Simulation summary

Compound	Symmetry	Functional	Remark	Result
ScAlWO6	P-31c	r2SCAN+D3(BJ)	without LO-TO splitting	highest zone-center phonon frequency 835 cm-1
hexagonal CrAu₂	P6₃/mmc	PBEsol	not the ground state	net magnetic moment 1.25 μB/atom
LiInS2	R-3m	PBEsol	-	formation energy -0.94 eV/atom
tetragonal In₂SbSe	P4/mmm	MS-B86bl	-	volume 26.7 Å³/atom